Calculated properties

PtFeCa2O6 [R-3] by mBEEF (remark: doubtful: it includes the strain energy of another functional's geometry) => formation energy per atom -1.9 eV per atom
Mo3Re2V2 [C2/m] by DFT-HSE06 (remark: doubtful: it includes the strain energy of another functional's geometry) => formation energy per atom -0.2 eV per atom